atomically adsorbed iodine on Cl-covered CoSi2(111) (Si-terminated, initial Cl coverage 9.0 per nm²), in-plane cell area 1.12 nm² by RPBE//rev-vdW-DF2 (remark: the same calculation in rev-vdW-DF2 missed its lab check on clean surfaces; the surface itself rearranges; the layer rearranges into a higher form than its reference, and a lower one may exist; may include a further rebuilding of the surface) -> surface binding energy of the adsorbate, Eb (negative if bound) -0.28 eV, change in E_ads with respect to the pristine surface (positive = less strongly bound) 1.69 eV